Computed values

Q: What does DFT-PBEsol give for the band of the C-H stretch of CH bonded to two C and Si (one mode per cell) at the reacting site after the step Si-H* + CoCp2 → Si-C5H5* + CoH(C5H5) on Si(100)-(2×1), with one H on each dimer atom (1.2 nm² cell) (remark: the product may have lower forms)?
A: The bond length averaged over the stretching bonds is 1.106 Å.

Q: What does r²SCAN+rVV10 give for the band of the symmetric C-H stretch of CH2 bonded to C and N (the higher in wavenumber of 2 such; one mode per cell) at the reacting site before the step (O)2Hf(NEtMe)2* + H2O → (O)2Hf(NEtMe)(OH)* + HNEtMe (earlier: Hf(NEtMe)4 binds at O-H and loses NEtMe as HNEtMe, then the grafted group loses NEtMe as HNEtMe to another O-H) on amorphous SiO2 with 4.1 OH per nm² (1.5 nm² cell) (remark: one small patch, and a learned potential made the glass)?
A: The bond length averaged over the stretching bonds is 1.099 Å and the axial component of the bond's Cartesian interatomic force constant is 28.1 eV/Å².

Q: What does rev-vdW-DF2 give for the band of the antisymmetric Si-N stretch of N bonded to Hf and two Si (one mode per cell) at the reacting site before the step N-H* + N-HfCl3* → (N)2HfCl2* + HCl (earlier: HfCl4 binds at N-H and loses Cl as HCl) on β-Si3N4(0001) with 6.0 NH2 and 6.0 NH per nm² (1.5 nm² cell)?
A: The bond length averaged over the stretching bonds is 1.714 Å.

Q: What does rev-vdW-DF2 give for the band of the antisymmetric C-H stretch of CH3 bonded to Ga (2 modes per cell) at the reacting site after the step O-GaMe2* + H2O → O-GaMe(OH)* + CH4 (earlier: GaMe3 binds at O-H and loses Me as CH4) on a-InGaZnO4 (6.9 OH/nm²) (1.2 nm² per periodic cell) (remark: one small patch, and a learned potential made the glass; the product may have lower forms)?
A: The bond length averaged over the stretching bonds is 1.099 Å.